First-principles data

Compound & Symmetry & System & Method & Remark & Result \\
\hline
alpha-Pb$_3$V$_2$O$_8$ (0 0 1) & C2, monoclinic & - & DFT (r2SCAN) & - & VBM depth below vacuum 5.87 eV \\
Sc$_{36}$In$_{18}$CN$_{18}$ & P3m1, trigonal & spin polarization neglected & DFT (r2SCAN) & - & theoretical density 5.28 g cm⁻³; E$_{coh}$ 5.08 eV atom⁻¹; density of states at the Fermi energy 0.739 per eV per atom \\
LaZrPt & P4/nmm & (001) surface & DFT (r2SCAN) & - & workfunction 2.39 eV \\
CaGeO3 perovskite & Pnma & interstitial H & the study of a defect (r2SCAN, against HSE06's band edges) & - & E$_{form}$ (mid-gap Fermi level, growth conditions favoring the defect) 0.58 eV \\
MoBr$_2$Cl & Pmmn, orthorhombic & - & r2SCAN+U+rVV10 & - & volume per atom 28.6 Å³ per atom \\
rock-salt ZrN & Fm-3m & dilute W solute & DFT (r2SCAN) & - & W solution energy E$_{sol}$ 1.34 eV; heat of solution of tungsten at its solubility limit 1.34 eV; change in supercell volume due to one W atom -4.4 Å^3 \\
IrPt$_5$ (0001) & P$\bar{3}$m1, trigonal & sites: 2 & the study of adsorption in the RPA (on RPBE's orbitals and structures) & - & RPA site-preference energy of CO (top minus best other site) -0.04 eV \\
YMn2O5 & Pbam & - & r2SCAN+rVV10 & - & bulk elastic modulus 184 GPa \\
c-Zr3N4 & I-43d & - & DFT (r2SCAN) & - & enthalpy of formation -1.75 eV atom⁻¹ \\
Rb$_2$Zn$_3$S$_4$ & Ibam, orthorhombic & neutral vacancy on the S sublattice & DFT (r2SCAN) & - & vacancy-induced Δμ$_{tot}$ 0.00 μB \\
NbWNi$_6$ (0 0 1) & Pmm2, orthorhombic & - & the study of a molecule's splitting in DFT (r2SCAN, on a path from the gas that only a learned potential relaxed) & on the second side of (001) & r2SCAN activation energy for H$_2$S dissociation from the gas phase 0.00 eV \\
Co$_3$Ga & P6$_3$/mmc, hexagonal & - & DFT (r2SCAN) & - & magnetic moment per atom 1.25 μB/atom \\
Ca$_3$Pd$_7$Si$_4$ & C2/m, monoclinic & - & DFT (r2SCAN) & - & theoretical density 6.77 g cm⁻³; E$_{hull}$ (compound itself excluded from the hull) 42 meV/atom; E$_{coh}$ 4.62 eV atom⁻¹; density of states at the Fermi energy 0.43 per eV per atom \\
ordered GaSb$_{0.875}$As$_{0.125}$ & F$\bar{4}$3m, cubic & - & r2SCAN+rVV10 & - & volume per atom 27.7 Å³ per atom \\
BiSc$_4$Te$_3$ (10$\bar{1}$2) & P$\bar{6}$m2, hexagonal & - & r2SCAN+rVV10 & - & E$_{surf}$ 1.01 J m⁻² \\
SrNi$_2$Ge$_2$ (0 0 1) & I4/mmm, tetragonal & - & the study of adsorption in the RPA (on RPBE's orbitals and structures) & - & RPA site energy difference for adsorbed H (atop minus most favorable other site) 0.15 eV \\
VRh (0 2 1) & Cmmm, orthorhombic & - & DFT (r2SCAN) & - & workfunction 4.68 eV \\
La2Si3O9 & C2/c & - & hybrid DFT (HSE06) & - & theoretical smallest valence-to-conduction band separation at the same k-point 6.88 eV; theoretical density 3.83 g cm⁻³; E$_{hull}$ (compound itself excluded from the hull) 66 meV/atom \\
Ba$_3$Ta$_4$O$_{12}$ & Im$\bar{3}$m, cubic & - & r2SCAN+rVV10 & - & enthalpy of formation -3.27 eV atom⁻¹ \\
rutile SnO2 & P42/mnm & interstitial H & DFT (r2SCAN) & - & lattice volume expansion due to a single hydrogen interstitial 10.0 Å^3; net cell magnetic moment change ΔM for one added H atom 0.00 μB \\
Mg$_3$Pd$_4$Sb & R$\bar{3}$m, rhombohedral & - & DFT (r2SCAN) & - & G-modulus 39 GPa; tensile modulus 106 GPa \\
K$_3$U$_4$O$_{12}$ & Im$\bar{3}$m, cubic & - & DFT (r2SCAN) & the magnetic order is undecided & magnetic moment per atom 0.00 μB/atom \\
NaNi$_6$Ge$_4$ & P$\bar{6}$m2, hexagonal & - & DFT (r2SCAN) & - & G-modulus 51 GPa; tensile modulus 137 GPa \\
SrPb$_7$Zr$_4$Ti$_4$O$_{24}$ (0 0 1) & Fmm2, orthorhombic & - & DFT (r2SCAN) & may be polar & E$_{surf}$ 0.87 J m⁻² \\
RhSbTe (1 1 0) & P2$_1$3, cubic & - & r2SCAN+rVV10 & - & E$_{surf}$ 1.37 J m⁻² \\
Zr$_2$Fe$_2$Ge$_2$C & C2/m, monoclinic & - & DFT (r2SCAN) & - & enthalpy of formation -0.53 eV atom⁻¹ \\
chalcopyrite CuGaS$_2$ (1 1 0) & - & against: ZnS & r2SCAN+rVV10 & - & ionization potential (semilocal DFT) 5.38 eV; electron affinity (semilocal DFT) 3.97 eV \\
AuI$_3$ & P2$_1$/c, monoclinic & - & hybrid DFT (HSE06) & - & theoretical smallest valence-to-conduction band separation at the same k-point 1.18 eV; theoretical fundamental gap including spin–orbit effects 0.67 eV \\
Ta$_2$Ru (1 1 0) & I4/mmm, tetragonal & - & DFT (r2SCAN) & - & E$_{surf}$ 2.71 J m⁻² \\
CuHg$_2$InS$_4$ & Pmn2$_1$, orthorhombic & - & DFT (r2SCAN) & - & volume per atom 23.5 Å³ per atom \\
SrAlSiN3 & Pmn21 & - & r2SCAN+rVV10 & - & volume per atom 12.1 Å³ per atom \\
LaAgSb$_2$ & P4/nmm, tetragonal & - & DFT (r2SCAN) & - & difference in adsorption energy (O minus OOH) at the r2SCAN level -2.93 eV \\